Computed values

1. IrPdSi2 (iridium palladium silicide) (Pmn21, #31), Pd-site Zn (ZnPd), x_Zn = 25%: DFT (PBE) electronic density of states near the Fermi level (within about 0.4 eV) 0.281 states/eV per atom
2. ruthenium(III) bromide (P63/mcm, #193), neutral missing Ru atom (VRu), 24 atoms per supercell: SCAN (remark: doubtful) electronic density of states near the Fermi level (within about 0.4 eV) 0.813 states/eV per atom
3. YC6 (P63/mmc), neutral C interstitial, 42-atom cell: vdW-DF electronic density of states near the Fermi level (within about 0.4 eV) 0.200 states/eV per atom
4. pyrite-type iridium disulfide, Ir-site Fe (FeIr), sublattice concentration 1/8: DFT (PBE) (remark: doubtful) electronic density of states near the Fermi level (within about 0.4 eV) 0.678 states/eV per atom
5. NaPt3B (P6/mmm), neutral B vacancy, 30-atom cell: r2SCAN meta-GGA electronic density of states near the Fermi level (within about 0.4 eV) 0.332 states/eV per atom
6. intermetallic Fe2Co3Cu3 (P4mm, #99): r2SCAN meta-GGA electronic density of states near the Fermi level (within about 0.4 eV) 0.663 states/eV per atom, spin polarisation in the vicinity of the Fermi level -60.44 %, maximum local spin moment 2.955 μB
7. SnHgSeTe (Pm, #6), biaxially strained by -1.6% in the (100) plane (tetragonal {100}): r2SCAN meta-GGA electronic density of states near the Fermi level (within about 0.4 eV) 0.326 states/eV per atom
8. tungsten mononitride (P63mc, #186), neutral missing N atom (VN), 36 atoms per supercell: r2SCAN meta-GGA electronic density of states near the Fermi level (within about 0.4 eV) 0.650 states/eV per atom
9. Hf3Si3P8 (Imm2, #44), neutral missing P atom (VP) (site 2 of 4), 28 atoms per supercell: r2SCAN meta-GGA electronic density of states near the Fermi level (within about 0.4 eV) 0.285 states/eV per atom
10. NbTi3Si4 (niobium titanium silicide) (Pmmm, #47), neutral missing Ti atom (VTi) (next to 8 Si and 4 Ti), 32 atoms per supercell: DFT (PBEsol) electronic density of states near the Fermi level (within about 0.4 eV) 0.614 states/eV per atom
11. Pt2Si3 (platinum silicide) (P63/mmc, #194), neutral Si-on-Pt antisite defect (SiPt), 30 atoms per supercell: r2SCAN meta-GGA electronic density of states near the Fermi level (within about 0.4 eV) 0.261 states/eV per atom
12. intermetallic TaCuAl10 (P-1, #2): DFT (PBE) electronic density of states near the Fermi level (within about 0.4 eV) 0.424 states/eV per atom
13. Pt3SSe5 (P3m1, #156): optB88-vdW electronic density of states near the Fermi level (within about 0.4 eV) 0.229 states/eV per atom
14. NbWS2Se2, Se-site As (AsSe) (next to 2 Nb and 1 W) in a sheet, biaxial strain ε_∥ = +1.6%, As doping level 8.33%: DFT (PBE) electronic density of states near the Fermi level (within about 0.4 eV) 0.465 states/eV per atom
15. Ge3C (P2/m, #10), C-site P (PC), x_P = 25%: WC electronic density of states near the Fermi level (within about 0.4 eV) 0.225 states/eV per atom
16. Ge2SiC (P-4m2, #115), Ge-site Sb (SbGe), sublattice concentration 1/16: GFN1-xTB (tight binding) electronic density of states near the Fermi level (within about 0.4 eV) 0.161 states/eV per atom
17. Mn2SbAs (P-6m2, #187): r2SCAN meta-GGA electronic density of states near the Fermi level (within about 0.4 eV) 0.458 states/eV per atom, spin polarisation in the vicinity of the Fermi level 1.28 %, maximum local spin moment 3.594 μB
18. VW2Ge3Si3 (Cm, #8): DFT (PBE) electronic density of states near the Fermi level (within about 0.4 eV) 0.290 states/eV per atom
19. pyrite-type platinum dibismuthide (Pa-3, #205), neutral Bi self-interstitial (Bi(i)), 24 atoms per supercell: r2SCAN meta-GGA electronic density of states near the Fermi level (within about 0.4 eV) 0.393 states/eV per atom
20. Pb2RuTaO6 (P4/mmm): DFT (PBEsol) electronic density of states near the Fermi level (within about 0.4 eV) 0.293 states/eV per atom, spin polarisation in the vicinity of the Fermi level -29.92 %, maximum local spin moment 0.564 μB
21. C15 ZrV2, vanadium-site Mn (Mn(V)), sublattice concentration 1/16: DFT (PBEsol) (remark: doubtful) electronic density of states near the Fermi level (within about 0.4 eV) 1.529 states/eV per atom
22. intermetallic IrCoAl4 (P4/mmm, #123): DFT-LDA electronic density of states near the Fermi level (within about 0.4 eV) 0.370 states/eV per atom
23. α-titanium, Mg on a lattice site (MgTi), x_Mg = 6.25%: r2SCAN+rVV10 electronic density of states near the Fermi level (within about 0.4 eV) 1.088 states/eV per atom
24. ZrTiSi4 (zirconium titanium silicide) (P21/m, #11): DFT (PBE) electronic density of states near the Fermi level (within about 0.4 eV) 0.284 states/eV per atom
25. intermetallic LiIn (Pm-3m, #221), neutral N interstitial defect (N(i)), 32 atoms per supercell: DFT (PBEsol) electronic density of states near the Fermi level (within about 0.4 eV) 0.303 states/eV per atom
26. titanium carbide (I4/mmm, #139): r2SCAN meta-GGA electronic density of states near the Fermi level (within about 0.4 eV) 0.135 states/eV per atom
27. In4GaTe5 (indium gallium telluride) (R-3m, #166): PW91 electronic density of states near the Fermi level (within about 0.4 eV) 0.455 states/eV per atom, Hill shear modulus 17.02 GPa, Young's modulus E in the Hill approximation 44.71 GPa, elastic stiffness coefficient c11 64.34 GPa, elastic stiffness coefficient c12 29.09 GPa, elastic stiffness coefficient c13 29.04 GPa
28. Pt4Te7S (P3, #143), Te-site Bi (BiTe) (site 2 of 3), sublattice concentration 1/21: optB88-vdW electronic density of states near the Fermi level (within about 0.4 eV) 0.352 states/eV per atom
29. WSiC2 (R3m, #160): r2SCAN+SOC electronic density of states near the Fermi level (within about 0.4 eV) 0.365 states/eV per atom
30. Hf3CoNiSi3 (hafnium cobalt nickel silicide) (Cmc21, #36): optB88-vdW electronic density of states near the Fermi level (within about 0.4 eV) 0.613 states/eV per atom
31. Ti2MoNi (Fm-3m), neutral Ni vacancy, 32-atom cell: DFT-LDA electronic density of states near the Fermi level (within about 0.4 eV) 0.704 states/eV per atom
32. Ru2RhPt (P3m1): DFT (PBEsol) electronic density of states near the Fermi level (within about 0.4 eV) 1.190 states/eV per atom